Calculated properties

| Compound | Case | Functional | Remark | Indium-115 quadrupolar coupling C_Q [MHz] |
|---|---|---|---|---|
| reduced-density amorphous InGaZnO<sub>4</sub> (ρ = 5.53 g cm⁻³) | In atom (bonded to 5 O at 2.05 to 2.22 Å) (the higher in coupling of 2 such), defect-free, quenched sample 1 | HSE06 on r2SCAN geometries | such values missed their lab check, which had only other elements; a learned potential made the glass | 172 |